{"compound": "thermal ALD of CoSi on Co/Si-terminated CoSi(100) using Co2(CO)8 and then SiH3N(CH3)2", "system": "doses: 10 Pa for 2 s then 100 Pa for 10 s, with 5 s purges", "method": "a mean-field microkinetic model on rev-vdW-DF2 (worse than guessing on published processes)", "remark": "this model missed its lab check; growth from the precursor alone may be false; the model has no sink for the precursor's carbon, so any that stays limits growth; saturation is unsure, as dense layers rebuild the surface; unlimited, CVD-like growth from an endless supply of gas, off the film's composition, with solid C favoured", "net Co growth per cycle (300 °C) [atoms/nm²]": 15, "net Si growth per cycle (300 °C) [atoms/nm²]": 30, "net Co growth per cycle (400 °C) [atoms/nm²]": 160000, "net Si growth per cycle (400 °C) [atoms/nm²]": 310000}
{"compound": "thermal ALD of CoSi2 on Si-terminated CoSi2(111) from Co2(CO)8, then Si3H8", "system": "doses: 10 Pa for 2 s then 100 Pa for 10 s, with 5 s purges", "method": "a mean-field microkinetic model on rev-vdW-DF2 (worse than guessing on published processes)", "remark": "this model missed its lab check; growth from the precursor alone may be false; the model has no sink for the precursor's carbon, so any that stays limits growth; self-limited growth, with solid SiC favoured", "net Co growth per cycle (300 °C) [atoms/nm²]": 0.47, "net Si growth per cycle (300 °C) [atoms/nm²]": 0.92}